We ran r²SCAN on Ce_W in tungstic oxide (WO3) (P21/c, #14) and found that its Bader charge of the Ce atom in charge state +2 is 2.49 e, its Bader charge of the Ce atom in charge state 0 is 2.50 e and its Bader charge of the Ce atom in charge state -2 is 2.49 e.